Simulation summary

1. hydroxylated wurtzite ZnO(0001) (5.6 bridging OH/nm²), Cl atom (in AlCl2; bonded to Al, and to Zn of the surface) of reacted AlCl3 (split into AlCl2 (on O and Zn) and Cl (on Zn)), adsorbate coverage of 0.92 per nm²: r2SCAN+rVV10 (remark: the slab has an unscreened polarization field; other products may be lower) Cl–Al bond length 2.22 angstrom, Cl–Zn bond length to the surface 2.42 angstrom, height along the surface normal, measured from the adsorbate-free slab's topmost heavy atom 1.0 angstrom